First-principles data

Formula  System  Theory  Remark  Surface formation energy [J m-2]
rocksalt yttrium monosulfide(001) surface  21.8 Å thick layer  DFT-LDA  doubtful: it includes the strain energy of another functional's geometry  0.85